First-principles data

r2SCAN+rVV10 predicts that bromine trifluoride in Cmc2<sub>1</sub> has a density of 3.81 g/cm³, an energy above competing phases of -27 meV/atom and a cohesive energy of 1.99 eV/atom.

r2SCAN+rVV10 predicts that potassium lanthanum sulfide in P6<sub>3</sub>/mmc has a density of 3.49 g/cm³, an energy above competing phases of 10 meV/atom and a cohesive energy of 5.02 eV/atom.

DFT-r2SCAN predicts that Ge<sub>2</sub>SiC<sub>3</sub> in Cmc2<sub>1</sub> has a density of 5.10 g/cm³, an energy above competing phases of 249 meV/atom and a cohesive energy of 5.73 eV/atom.

DFT-r2SCAN gives K3NaW2O8 in P-3m1 a density of 4.42 g/cm³, an energy above competing phases of 9 meV/atom and a cohesive energy of 5.36 eV/atom.

DFT-r2SCAN gives LiPd2Sn in Fm-3m a density of 9.02 g/cm³, an energy above competing phases of -51 meV/atom, a cohesive energy of 3.90 eV/atom and a states at Fermi level of 0.37 per eV per atom.

DFT-r2SCAN predicts that Lu<sub>2</sub>HgS<sub>4</sub> in Fd-3m has a density of 6.63 g/cm³, an energy above competing phases of -5 meV/atom and a cohesive energy of 4.73 eV/atom.

DFT-r2SCAN gives indium monosulfide in Pbca a density of 4.69 g/cm³, an energy above competing phases of 8 meV/atom and a cohesive energy of 3.37 eV/atom. Experiment gives InS (orthorhombic, Pnnm) a density of 5.2 g/cm³ (298 K).

r2SCAN+D4 gives Ge<sub>2</sub>AsS<sub>2</sub> in C2/m a density of 3.85 g/cm³ and an energy above competing phases of 48 meV/atom.

DFT-r2SCAN predicts that NaAl2Ge2 in P-3m1 has a density of 3.35 g/cm³, a cohesive energy of 3.33 eV/atom and a states at Fermi level of 0.368 per eV per atom.

rev-vdW-DF2 predicts that ZrNI in R-3m has a density of 6.12 g/cm³ and an energy above competing phases of -115 meV/atom. As measured, ZrNI (FeOCl type, Pmmn) has a density of 5.31 g/cm³ (X-ray density, X-ray powder diffraction).

r2SCAN+rVV10 predicts that NaCuTe in P-6m2 has a density of 4.89 g/cm³, an energy above competing phases of 57 meV/atom and a cohesive energy of 3.13 eV/atom.

DFT-r2SCAN predicts that boron trioxide in P3<sub>2</sub> has a density of 3.15 g/cm³, an energy above competing phases of 31 meV/atom and a cohesive energy of 6.69 eV/atom. In experiments on B2O3 (amorphous), the density is 1.85 g/cm³ (annealed glass). In experiments on B2O3 (phase not stated), the cohesive energy is 754.43 kcal/mol, or 6.5431 eV per atom (single crystal, atomization enthalpy at 298.15 K).

DFT-r2SCAN gives Mo9Al2Si in P42/mmc a density of 8.76 g/cm³, an energy above competing phases of 2 meV/atom, a cohesive energy of 5.49 eV/atom and a states at Fermi level of 0.52 per eV per atom.

DFT-r2SCAN gives Li<sub>15</sub>Cu<sub>8</sub>Al<sub>6</sub> in R-3m a density of 3.26 g/cm³, an energy above competing phases of 28 meV/atom, a cohesive energy of 2.76 eV/atom and a states at Fermi level of 0.31 per eV per atom.

DFT-r2SCAN gives BaHgTiSe<sub>4</sub> in Ama2 a density of 5.47 g/cm³, an energy above competing phases of 27 meV/atom and a cohesive energy of 3.78 eV/atom.

DFT-r2SCAN predicts that palladium dihydride in Fm-3m has a density of 8.25 g/cm³, an energy above competing phases of 125 meV/atom, a cohesive energy of 2.87 eV/atom and a states at Fermi level of 0.03 per eV per atom.

rev-vdW-DF2 gives IrI4F2 in C2/m (no spin) a density of 6.59 g/cm³ and a states at Fermi level of 0.517 per eV per atom.

DFT-r2SCAN gives Li<sub>3</sub>MgPd<sub>2</sub>Ge<sub>2</sub> in P3m1 a density of 5.13 g/cm³, an energy above competing phases of 103 meV/atom, a cohesive energy of 3.24 eV/atom and a states at Fermi level of 0.57 per eV per atom.

r2SCAN+rVV10 predicts that LiMgCl<sub>3</sub> in Imm2 has a density of 2.30 g/cm³, an energy above competing phases of 24 meV/atom and a cohesive energy of 3.64 eV/atom.

DFT-r2SCAN predicts that LuIr<sub>2</sub>Si<sub>2</sub> in P4/nmm has a density of 12.61 g/cm³, an energy above competing phases of 30 meV/atom, a cohesive energy of 6.67 eV/atom and a states at Fermi level of 0.41 per eV per atom.

r2SCAN+rVV10 predicts that La<sub>2</sub>Hg<sub>2</sub>I in P6<sub>3</sub>/mmc has a density of 8.44 g/cm³, an energy above competing phases of 65 meV/atom, a cohesive energy of 3.14 eV/atom and a states at Fermi level of 0.77 per eV per atom.

DFT-r2SCAN gives ZrRhP in F-43m a density of 7.06 g/cm³, an energy above competing phases of 212 meV/atom and a cohesive energy of 6.02 eV/atom.

DFT-r2SCAN predicts that Pd<sub>8</sub>Pt<sub>11</sub>Zn<sub>5</sub> in P4/mmm has a density of 15.67 g/cm³, an energy above competing phases of 24 meV/atom, a cohesive energy of 4.58 eV/atom and a states at Fermi level of 0.91 per eV per atom.

r2SCAN+rVV10 predicts that KMgHF<sub>2</sub> in P4mm has a density of 2.72 g/cm³, an energy above competing phases of 6 meV/atom and a cohesive energy of 3.91 eV/atom.

DFT-r2SCAN gives Ca<sub>2</sub>RuH<sub>4</sub> in I4/mmm a density of 3.47 g/cm³, an energy above competing phases of 42 meV/atom and a states at Fermi level of 0.02 per eV per atom.

DFT-r2SCAN predicts that Y<sub>4</sub>C<sub>7</sub> in P2<sub>1</sub>/c has a density of 4.58 g/cm³, an energy above competing phases of -36 meV/atom, a cohesive energy of 6.79 eV/atom and a states at Fermi level of 0.00 per eV per atom.

rev-vdW-DF2 gives Zr<sub>2</sub>Cu in I4/mmm a density of 7.12 g/cm³, an energy above competing phases of -25 meV/atom and a states at Fermi level of 0.57 per eV per atom.

r2SCAN+rVV10 predicts that Ca2AgO3 in Immm has a density of 4.84 g/cm³, an energy above competing phases of 97 meV/atom, a cohesive energy of 4.88 eV/atom and a states at Fermi level of 0.10 per eV per atom.

DFT-r2SCAN gives Ti<sub>3</sub>Rh<sub>4</sub> in R-3 a density of 9.03 g/cm³, a cohesive energy of 5.93 eV/atom and a states at Fermi level of 0.713 per eV per atom.

r2SCAN+rVV10 predicts that BaLaAgBr<sub>6</sub> in P-6 has a density of 5.35 g/cm³, an energy above competing phases of 22 meV/atom and a cohesive energy of 4.01 eV/atom.

DFT-PBEsol predicts that Ba<sub>2</sub>Ge<sub>3</sub>Te in P2<sub>1</sub>/m has a density of 4.76 g/cm³ and a states at Fermi level of 0.22 per eV per atom.

DFT-r2SCAN gives ordered Hg<sub>0.5</sub>Cd<sub>0.5</sub>Se in P3m1 a density of 6.70 g/cm³ and an energy above competing phases of 9 meV/atom.